* a free-standing (010) film of 2 cation layers cut from monoclinic (P21/c) HfO2, bare: one-shot HSE06 on r2SCAN+rVV10 orbitals and geometries (remark: not checked against measurements; it may have no barrier to the lower form; only metastable; the k-mesh can miss a band edge) E_vac − E_VBM averaged over both surfaces 8.27 eV, EA (average of both surfaces) 3.30 eV, theoretical electronic band gap (counting any surface states) 4.97 eV
* a free-standing (100) film of 6 cation layers cut from non-polar orthorhombic (Pbcn) Hf0.5Zr0.5O2, indexed on a 4.9 × 5.7 × 5.2 Å cell, Hf and Zr in alternate planes, bare: one-shot HSE06 on r2SCAN+rVV10 orbitals and geometries (remark: this method missed its lab check; the k-mesh can miss a band edge) average bulk-referenced IP of the two surfaces 8.68 eV
* M-phase (P21/c) ZrO2 (100) film with 6 layers of metal ions and vacuum on both sides, with 1 × (O added as a peroxide) on each face per 28 Å² cell: HSE06 on r2SCAN+rVV10 geometries (remark: not checked against measurements; the k-mesh can miss a band edge) E_vac − E_VBM averaged over both surfaces 8.11 eV, EA (average of both surfaces) 3.35 eV, theoretical electronic band gap (counting any surface states) 4.76 eV